| crystal | case | theory | remark | result |
|---|---|---|---|---|
| V_Si near the interface of HfO2/SiO2 on Si(001) | SiO2/Si(001) interface 1 at the upper face of the Si, 4.4 Å deep in Si, site with Si coordination number 4 | HSE06 | one site in one model; a nearby site is lower; a lower state of another sort isn't counted; a broken-symmetry spin state; this method missed its lab check | unrelaxed charge transition level (0 → -1, initial-state geometry) with respect to the valence band top of Si 0.91 eV; Franck-Condon relaxation energy in charge state -1 after the vertical transition from 0 0.31 eV; unrelaxed charge transition level (-1 → 0, initial-state geometry) with respect to the valence band top of Si 0.33 eV; Franck-Condon relaxation energy in charge state 0 after the vertical transition from -1 0.27 eV; mass-weighted structural difference between the equilibrium geometries in charge states 0 and -1 2.7 amu^½ Å |
| interstitial hydrogen near the Si3N4/Si(111) heterointerface | distance to interface 2 = 0.1 Å, in a-Si3N4, CN(N) = 1 at q = +1, CN(Si) = 1 at q = -1 | HSE06 | one site in one model; this method missed its lab check; includes rebonding | unrelaxed charge transition level (0 → +1, initial-state geometry) with respect to the valence band top of Si 0.07 eV; Franck-Condon relaxation energy in charge state +1 after the vertical transition from 0 0.55 eV; mass-weighted structural difference between the equilibrium geometries in charge states +1 and 0 6.7 amu^½ Å |
| Si vacancy near the interface of nitrided SiO2 on Si(110) | 8.4 Å into the Si from interface 1, at a site bonded to 4 Si | HSE06 | one site in one model; this method missed its lab check | unrelaxed charge transition level (+1 → 0, initial-state geometry) with respect to the valence band top of Si 0.31 eV; Franck-Condon relaxation energy in charge state 0 after the vertical transition from +1 0.23 eV; unrelaxed charge transition level (0 → +1, initial-state geometry) with respect to the valence band top of Si -0.27 eV; Franck-Condon relaxation energy in charge state +1 after the vertical transition from 0 0.35 eV; mass-weighted structural difference between the equilibrium geometries in charge states +1 and 0 8.7 amu^½ Å |